Cu4Hg2S3Si2Te5 (P1) / r2SCAN / enthalpy of mixing ΔH_mix from the Pmn21 end members Cu2HgSiS4 and Cu2HgSiTe4: 33.49 meV atom⁻¹